Calculated properties

Q: What does optB86b-vdW give for KScNb2O6 (P4/mmm)?
A: The calculated Eg is 0.00 eV.

Task: estimate the PBEsol result for WCoGe (P-62m) (-3% biaxial strain in the (10-10) plane, other dimensions held) (remark: doubtful).
Answer: elastic strain energy 44.20 meV/atom